Simulation summary

rhombohedral Mn2CrGeS6 (space group #146) by DFT (r2SCAN) → net magnetic moment 1.0 μB/atom
tetragonal Ta2FeIr2CoAl2 (space group #115) by DFT-PBEsol → net magnetic moment 0.4 μB/atom
rhombohedral FrCrF6 (space group #166), AFM, alternating (10-11) planes by DFT (r2SCAN) → net magnetic moment 0.0 μB/atom
tetragonal Sc2Ni11AuIn2 (space group #139) by DFT (r2SCAN) → net magnetic moment 0.1 μB/atom
monoclinic CoPtBr6 (space group #12), AFM, alternating (010) planes by DFT (r2SCAN) → net magnetic moment 0.0 μB/atom
rhombohedral Fe3Ge2 (space group #166), parallel spins by PBEsol+SOC → net magnetic moment 1.0 μB/atom; vs experiment: Fe1.5Ge (alloy, Ni2In type, P63/mmc): saturation moment per atom = 0.84 μB
tetragonal La3Co2O7 (space group #139) by hybrid DFT (HSE06) (remark: doubtful) → net magnetic moment 0.1 μB/atom
VSn2Se6 (space group C2/m) by r2SCAN+D3(BJ) (remark: doubtful: the k-mesh, or the interpolation on it, may be too coarse) → net magnetic moment 0.1 μB/atom